DFT results

* Si, Zn_Si defect, spin state with total moment 1 μB for defect charge -1 and 0 μB for defect charge -2: HSE06 (remark: this level is far from its measurements) ΔQ (-1/-2) 1.42 amu^½ Å, peak atomic displacement for the -1/-2 charge-state pair 0.10 angstrom
* Ta(CH3O)3N adsorbed on N-terminated ε-TaN(10-11): r²SCAN+rVV10//rev-vdW-DF2 (remark: the same calculation in rev-vdW-DF2 missed its lab check) formation energy with Ta(s), CH4(g), H2O(g), NH3(g) and H2(g) as reference species -3.49 eV
* bare W(110), ordered monolayer of the alcohol C4H10O (R-OH → RO* + ½ H2, R = butyl): optB88-vdW on rev-vdW-DF2 geometries (remark: this kind of calculation missed its lab check) surface density that minimises the energy per adsorbed molecule (3.54, 4.04 and 4.72 compared) 3.54 molecules/nm²
* an isolated pair of neutral Si and Pt atoms, lowest electronic state found, head-on collision, by centre-of-mass energy: scalar-relativistic CCSD(T) (remark: not checked against measurements; lacks spin-orbit coupling, which matters here) minimum interatomic separation R_min in a collision at 1 eV 1.598 angstrom, minimum interatomic separation R_min in a collision at 3 eV 1.552 angstrom, minimum interatomic separation R_min in a collision at 10 eV 1.441 angstrom, minimum interatomic separation R_min in a collision at 30 eV 1.273 angstrom, minimum interatomic separation R_min in a collision at 100 eV 1.040 angstrom, minimum interatomic separation R_min in a collision at 300 eV 0.810 angstrom
* a shorted capacitor of tetragonal (P4mm) KNbO3 (001) between SrO-ended SrVO3(001) electrodes, 17 cation planes thick, ending in NbO2, cubic perovskite SrVO3 strained to fit the film, abrupt single-domain model, at the interface that the polarization points away from: r²SCAN+rVV10 (remark: not checked against measurements) distance along the interface normal from the film's last cations to the 1st electrode layer 2.08 angstrom, buckling of the first electrode layer 0.05 angstrom, σ_Bader (electrode half next to the interface) 0.70 e/nm², average Bader charge of the film's outermost O atoms -1.29 e, maximum vertical offset Δz of the film's O from its outermost cations (positive toward the electrode) 0.17 angstrom
* H-terminated AlN(000-1), reaction Al(CH3)3(g) + H* → Al(CH3)2* + CH4(g) (exchange with a surface group; the molecule's C atom bonds to the surface group's H atom, and the rest of the molecule stays on the surface) at a surface N atom, 75% H coverage of the top-layer atoms, lateral cell area 1.00 nm²: rev-vdW-DF2//r²SCAN+rVV10 (remark: not checked against measurements) pre-reaction adsorption energy, negative when bound -2.02 eV, reaction energy ΔE, separated reactants → separated products -1.57 eV, ΔE_rxn from the separated reactants to the adsorbed products, prior to desorption -1.75 eV, energy needed to release the adsorbed product into the gas phase 0.18 eV
* wurtzite AlN with Zn on 8.33% of the cation sites and Ti on 8.33% of the cation sites, stress-free, one quasi-random Al40Zn4Ti4N48 cell: r²SCAN+rVV10 average Z*_Born(Al) for directions perpendicular to c 2.60 e, mean Z*∥(Al), parallel to c 2.75 e, average Z*_Born(Zn) for directions perpendicular to c 1.77 e, mean Z*∥(Zn), parallel to c 2.06 e, average Z*_Born(Ti) for directions perpendicular to c 3.39 e, mean Z*∥(Ti), parallel to c 4.08 e
* bare Cu(111), reaction HfCp(OMe)3 → Hf(C5H5)(OMe)2* + OMe* (HfCp(OMe)3 = (cyclopentadienyl)trimethoxohafnium), 0.88 nm² cell, gas at 10 Pa: transition-state theory on r²SCAN+rVV10 (remark: this method missed its lab check on sticking probabilities; crowded by its periodic images; the product can fall back, so it assumes a further step that takes 1 s) base-10 logarithm of the per-site net rate in s⁻¹ at 150 °C, assuming no competing reactions -4.2, base-10 logarithm of the per-site net rate in s⁻¹ at 250 °C, assuming no competing reactions -6.5, base-10 logarithm of the per-site net rate in s⁻¹ at 350 °C, assuming no competing reactions -8.1, base-10 logarithm of the per-site net rate in s⁻¹ at 450 °C, assuming no competing reactions -9.2
* monoclinic Ga2O3, Ga vacancy, Ga_oct site, charge state -3, n_def = 1 × 10²⁰ cm⁻³, scattering by free carriers not included: PBEsol (partly with r²SCAN force constants) + T-matrix and Boltzmann transport (remark: the same calculation in r2SCAN missed its lab check on dopants that give free carriers; the defect's scattering is probably a little low; the longest shear waves are probably too slow; a lower structure may have been missed; this charge state may not be the stable one) average inverse relaxation time for phonon-defect scattering at 1 THz 1.6 ns⁻¹
* gaseous GeCl3Br⁻, doublet, anion of: bromotrichlorogermane: ωB97X-D3(BJ) ZPE 0.106 eV, lowest harmonic vibrational wavenumber 57 cm⁻¹, maximum harmonic wavenumber ν̃_max 368 cm⁻¹
* regular O site near the interface between amorphous InGaZnO4 and amorphous Al2O3 on top of it, 1.6 Å into the amorphous InGaZnO4 from interface 2, total charge +1, reaction: O-H → H on another O, sought towards the channel's middle: r²SCAN + transition-state theory with a kT/h prefactor (remark: one path at one site in one model; an end point may not be fully relaxed; may include a change elsewhere in the stack; the products have a lower arrangement; not checked against measurements) zero-point-corrected log10 of the reverse reaction rate in s⁻¹ at 125 °C 8.8, zero-point-corrected log10 of the reverse reaction rate in s⁻¹ at 400 °C 10.7
* amorphous ternary oxide containing indium and zinc in a mole ratio of 1 to 2, O atom (bonded to 1 In and 3 Zn; 2.62 Å from the defect) at an O vacancy holding one H (charge +1; as H on metal; the missing O was bonded to 1 In and 3 Zn; nearest metals Zn at 1.6 Å, Zn at 2.3 Å, In at 2.3 Å, Zn at 2.9 Å and Zn at 3.6 Å): r2SCAN (remark: such values missed their lab check; a learned potential made the glass; includes a lasting rearrangement of the glass) ¹⁷O quadrupolar coupling constant C_Q 1.29 MHz, electric-field-gradient (EFG) asymmetry η 0.63
* gaseous Ni(dmamp), name: (1-dimethylamino-2-methyl-2-propoxo)nickel: B2GP-PLYP-D3(BJ)//ωB97X-D3(BJ) (remark: not checked against measurements; spin-contaminated; an electronic state is unsure) vertical ionization potential 6.00 eV, adiabatic ionisation potential (AIP) 5.73 eV, E(neutral) − E(anion) with both at the neutral equilibrium geometry 0.27 eV
* InGaZnO4 (P2/m), Pt on Ga's site, Ga and Zn ordered in rows, charge +1, atom: Ga with 5 O at 1.89 to 2.19 Å, 3.2 Å from the defect: r²SCAN ΔSCF (remark: such values missed their lab check, which had only other elements) binding-energy shift of the Ga 2p photoemission peak from its position in the defect-free material 0.60 eV, initial-state term of ΔEB(Ga 2p) (defective minus perfect crystal) 0.67 eV, final-state term of the Ga 2p CLS (referenced to the defect-free bulk) -0.07 eV
* amorphous MoO3, OH coverage 4.1 nm⁻² (native MoOx model), reaction HfCpCl3 → Hf(C5H5)Cl2* + Cl* (HfCpCl3 = trichloro(cyclopentadienyl)hafnium), surface cell area 1.46 nm², p = 10 Pa: transition-state theory on r²SCAN+rVV10 (remark: this method missed its lab check on sticking probabilities; from a constrained structure, not a true saddle; one patch of a glass that a learned potential made; the product can fall back, so it assumes a further step that takes 1 s; with estimated vibrations) base-10 logarithm of the per-site net rate in s⁻¹ at 150 °C, assuming no competing reactions -3.2, base-10 logarithm of the per-site net rate in s⁻¹ at 250 °C, assuming no competing reactions -5.4, base-10 logarithm of the per-site net rate in s⁻¹ at 350 °C, assuming no competing reactions -7.0, base-10 logarithm of the per-site net rate in s⁻¹ at 450 °C, assuming no competing reactions -8.1
* Ni5Al3 (#65), randomly distributed Al_Ni substitutional defects, c = 6.2/100 per lattice site, or 10% relative to Ni sites only: r²SCAN on PBEsol geometries approximate percentage of the projected density of states at EF on Al atoms 6 %, approximate percentage of the projected density of states at EF on Ni atoms 94 %
* hydroxylated wurtzite ZnO(0001) with 5.6 bridging OH per nm², plus 1.8 HCl per nm² adsorbed on it, surface unit cell of 1.08 nm²: r²SCAN+rVV10 (remark: a rebuilt layer, which a real surface needn't reach; the polar slab has an unscreened field) modification-induced vacuum level shift, measured against the potential deep inside the slab 1.45 eV
* Si segregated at the Σ3 (112)[1-10] symmetric tilt grain boundary in fcc Rh, solute coverage of one atom per 0.71 nm²: r2SCAN (remark: only its sign was checked against measurements) change in ideal work of separation per segregant atom, Rice-Wang thermodynamic model, segregant at its most favourable site on either fracture surface (negative if embrittling) -0.44 eV, ΔW_sep per unit area with the solute on its preferred fracture surface, at the most stable site -0.10 J/m2
* wurtzite GaN alloyed with Er at 33.3% of the cation sites, stress-free, Ga32Er16N48 SQS supercell, one configuration: HSE06 on r²SCAN+rVV10 geometries (remark: this method missed its lab check; 4f levels left out) computed bandgap energy (counting any defect levels) 3.10 eV
* SiBr2 adsorbate on Mo3Si(110), Si-terminated: optB88-vdW//rev-vdW-DF2 (remark: the same calculation in rev-vdW-DF2 missed its lab check on binding energies; some starts fell apart, so it may be short-lived) G_ads (harmonic), 10 Pa, 200 °C -1.12 eV, G_ads (harmonic), 10 Pa, 300 °C -0.85 eV, G_ads (harmonic), 10 Pa, 400 °C -0.59 eV
* amorphous InGaZnO_x (In/Ga/Zn molar ratio 5/1/3), O atom (bonded to 1 Ga and 2 Zn at 1.86 to 1.94 Å), defect-free, melt-quenched sample 2: r²SCAN with semicore states (remark: such values missed their lab check; a learned potential made the glass) ¹⁷O quadrupolar coupling constant C_Q 5.12 MHz
* Cl2 adsorbed on α-cristobalite SiO2(101) with 2.4 OSiMe3 and 2.4 OH per nm², coverage 0.61 per nm², reacted: split into CH3Cl (with CH3 from the surface, unbound) and Cl (on Si), 1 Cl-Cl bond opened: rev-vdW-DF2//r²SCAN+rVV10 (remark: not checked against measurements; one of several forms of this termination; other products may be lower) reactive adsorption energy E_ads vs. gas-phase adsorbate (more negative = stronger binding) -2.46 eV
* phosphosilicate glass (PSG) with P:Si = 1:8 (Si32P4O74 model), reaction Si-O + NH3 → Si-NH2 + H-O of one molecule with one Si-O bond, r(Si–O) = 1.65 Å, θ(Si–O–P) = 153°, one bond selected for low ETS, attacked Si CN = 4 (O), leaving O CN = 1 (P) + 1 (Si): r²SCAN on r²SCAN+rVV10 geometries (remark: the same calculation in r2SCAN+rVV10 missed its lab check on reaction energies; the glass is a bond-switching model) overall reaction energy from the free gas molecule and guest-free glass to the product (negative if downhill) 0.56 eV
* clean Mo(110), reaction MoCp2H2 → C10H11Mo* + H* (by C-H scission; MoCp2H2 = bis(cyclopentadienyl)dihydridomolybdenum) at a full inhibitor layer of acetylacetone (enol) (bound by Hacac → C5H7O2* + ½ H2; 3.3 per nm²), less one molecule per cell,, 1.54 nm² surface unit cell: r²SCAN+rVV10 (remark: not checked against measurements) final-state energy with products adsorbed, relative to reactants at infinite separation 0.68 eV